crystal & space group & functional & theoretical density [g cm⁻³] \\
\hline
tetragonal Mg2Zr & I4/mmm & DFT (r2SCAN) & 3.47 \\